Calculated properties

- LaAmO4 (R-3m, No. 166): DFT (r2SCAN) wavelength (dip in reflectance) 700 nm, reflectance (dip in reflectance) 19 %
- Sr3PaV2O9 (P1): r2SCAN+U electron mass (at 19° from [1−10]) 5.6 m_e, electron mass (along [11−1]) 24 m_e, electron mass (at 24° from [101]) 26 m_e